{"formula": "orthorhombic CuAsTe2", "sg": "Pnma", "xc": "r2SCAN+rVV10 shifted to the HSE06 gap", "refractive index n_a at 589 nm": 4.49, "refractive index n along [010] at λ = 589 nm": 3.98, "refractive index along the c axis at 589 nm": 4.45}
{"formula": "triclinic Na2InVCl6", "sg": "P1", "xc": "r2SCAN+U+rVV10", "calculated minimum direct band gap [eV]": 0.89}
{"formula": "rhombohedral Mg3CrTa3N8", "sg": "R-3m", "xc": "r2SCAN", "maximum spin moment within an atomic sphere [Bohr magnetons]": 2.31}
{"formula": "orthorhombic Pd8CuGa2", "sg": "Immm", "xc": "r2SCAN", "400–700 nm absorption cross section per volume of a sphere in water in the small-particle limit [μm²/μm³]": 18, "700–1350 nm absorption cross section per volume of a sphere in water in the small-particle limit [μm²/μm³]": 4.5}